Calculated properties

## the reaction CH3CHC* → CH2CHC* + H* on Al-terminated θ-CuAl2(001)
harmonic transition-state theory on r²SCAN+rVV10//rev-vdW-DF2 results
remark: the same calculation in rev-vdW-DF2 missed its lab check on barriers
log10(kf/s⁻¹) at 200 °C: 1.4
log10(kf/s⁻¹) at 300 °C: 3.4
log10(kf/s⁻¹) at 400 °C: 4.7
log10 of the reverse reaction rate per site in s⁻¹ at unit coverages and 300 °C: 5.6